[HSE06] tetragonal SrPd2GaSi (#129), (100) surface plane, t_film = 8.6 Å (remark: doubtful: it includes the strain energy of another functional's geometry): E_surf = 0.94 J/m2
[BLYP] orthorhombic Mg2Zn3S4Se (#44), (010) surface plane, t_film = 7.8 Å (remark: doubtful: it includes the strain energy of another functional's geometry): E_surf = 0.43 J/m2
[HSE06] cubic MgZrZn2 (#225), (110) surface plane, t_film = 11.5 Å (remark: doubtful: it includes the strain energy of another functional's geometry): E_surf = 1.22 J/m2
[r²SCAN] tetragonal Ag7Cu (#123), (110) surface plane, t_film = 8.1 Å: E_surf = 1.07 J/m2
[r²SCAN] tetragonal CoPtCu2 (#99), (110) surface plane, t_film = 3.8 Å: E_surf = 1.95 J/m2
[r²SCAN+SOC] rhombohedral La2Pd6B (#166), (0001) surface plane, t_film = 10.3 Å (remark: doubtful: it includes the strain energy of another functional's geometry): E_surf = 0.94 J/m2
[MACE-MPA-0 (machine-learned potential)] monoclinic In5Se (#8), (010) surface plane, t_film = 7.7 Å (remark: doubtful: the cells may differ in a second way, such as a distortion that only some of them made, so their differences needn't come from the stated change): E_surf = 0.27 J/m2
[HSE06] tetragonal BeCN2 (#119), (100) surface plane, t_film = 5.9 Å: E_surf = 0.42 J/m2
[LDA] hexagonal Mg3YCu3 (#176), (0001) surface plane, t_film = 10.9 Å (remark: doubtful: it includes the strain energy of another functional's geometry): E_surf = 1.34 J/m2
[LDA] rhombohedral Li4BaBi2 (#166), (10-10) surface plane, t_film = 4.2 Å (remark: doubtful: it includes the strain energy of another functional's geometry): E_surf = 0.65 J/m2
[r²SCAN] hexagonal TiAuAl (#194), (11-20) surface plane, t_film = 8.8 Å: E_surf = 1.71 J/m2
[HISS] orthorhombic GaAlNAs (#31), (100) surface plane, t_film = 8.7 Å (remark: doubtful: it includes the strain energy of another functional's geometry): E_surf = 0.64 J/m2
[PBEsol] cubic PoSe3 (#229), (001) surface plane, t_film = 11.7 Å: E_surf = 0.21 J/m2
[r²SCAN+rVV10] monoclinic HgZn4SeTe4 (#8), (010) surface plane, t_film = 6.4 Å: E_surf = 0.41 J/m2
[HSE06] CsBr2 (I4/mmm), (110) surface, 13.8 Å film: E_surf = 0.07 J/m2
[HISS] tetragonal ScHf4Rh5 (#123), (110) surface plane, t_film = 6.9 Å (remark: doubtful: it includes the strain energy of another functional's geometry): E_surf = 1.55 J/m2
[rMS-RPBEl] tetragonal TiPtNiZn (#119), (100) surface plane, t_film = 3.8 Å (remark: doubtful: it includes the strain energy of another functional's geometry): E_surf = 2.01 J/m2
[optB88-vdW] monoclinic Nb3WMo2 (#8), (010) surface plane, t_film = 6.4 Å (remark: doubtful: it includes the strain energy of another functional's geometry): E_surf = 3.23 J/m2
[vdW-DF-cx] hexagonal Pd6Sn2Si (#189), (10-10) surface plane, t_film = 18.0 Å (remark: doubtful: it includes the strain energy of another functional's geometry): E_surf = 1.57 J/m2
[PBEsol] tetragonal Cs2CuAuCl2Br4 (#139), (100) surface plane, t_film = 11.2 Å: E_surf = 0.13 J/m2
[MACE-MPA-0 (machine-learned potential)] Cs2PdH4 (P42/mnm), (100) surface, 9.2 Å film: E_surf = 0.27 J/m2
[MACE-MPA-0+D3(BJ) (machine-learned potential)] trigonal K3Cl2I (#164), (11-20) surface plane, t_film = 4.6 Å: E_surf = 0.36 J/m2
[PBEsol] BaRh2Si2 (P21/c), (010) surface, 6.6 Å film: E_surf = 1.40 J/m2
[HSE06] Ca5ZnO6 (C2/m), (010) surface, 14.9 Å film: E_surf = 1.45 J/m2
[PET-MAD-S 1.6 (machine-learned potential)] InBNP (Cm), (010) surface, 6.0 Å film (remark: doubtful: the cells may differ in a second way, such as a distortion that only some of them made, so their differences needn't come from the stated change): E_surf = 0.02 J/m2
[r²SCAN] Ca2Rh2Sb (C2/c), (100) surface, 4.8 Å film: E_surf = 1.17 J/m2
[SG4] La3Pd2CuIn3 (P-62m), (10-10) surface, 6.6 Å film (remark: doubtful: it includes the strain energy of another functional's geometry): E_surf = 1.22 J/m2
[HISS] tetragonal V2MoAu (#123), (110) surface plane, t_film = 6.6 Å (remark: doubtful: it includes the strain energy of another functional's geometry): E_surf = 2.24 J/m2
[PBEsol] Sc4Pt2Ag (R-3m), (0001) surface, 22.2 Å film: E_surf = 1.10 J/m2
[r²SCAN+D3(BJ)-ATM+SOC] triclinic Ba2PN3 (#2), (001) surface plane, t_film = 6.3 Å (remark: doubtful: it includes the strain energy of another functional's geometry): E_surf = 0.87 J/m2
[MACE-MPA-0 (machine-learned potential)] rhombohedral IrRh2CoAl4 (#166), (10-10) surface plane, t_film = 3.6 Å: E_surf = 2.27 J/m2
[r²SCAN+SOC] orthorhombic LuSn2 (#63), (001) surface plane, t_film = 6.4 Å: E_surf = 1.03 J/m2